GGA-PBEsol predicts that ordered Ba1.5Sr0.5SnS4 (C2, monoclinic) (remark: without LO-TO splitting) has a highest optical phonon frequency at Γ of 345 cm-1.